Calculated properties

At the binary-encounter-Bethe (BEB) theory on Hartree-Fock orbitals with an ωB97M-V threshold level, gaseous Au(CNMe) (name: (methyl isocyanide)gold) (remark: not checked against measurements; Hartree-Fock's electronic state may differ from DFT's) shows a Maxwellian EII rate coefficient at kT_e = 2 eV of 1.3e-15 m³/s, a Maxwellian EII rate coefficient at kT_e = 3 eV of 5.8e-15 m³/s, a Maxwellian EII rate coefficient at kT_e = 5 eV of 2.5e-14 m³/s and a Maxwellian EII rate coefficient at kT_e = 10 eV of 9.9e-14 m³/s.

At the ωB97M-V//ωB97X-D3(BJ) level, gaseous TiCl4(OH2) (name: aquatetrachlorotitanium) (remark: not checked against measurements) shows an IP_vert of 11.12 eV, an adiabatic ionization energy (AIE) of 10.06 eV, a vertical electron affinity of 2.45 eV and an adiabatic electron affinity (AEA) of 3.10 eV.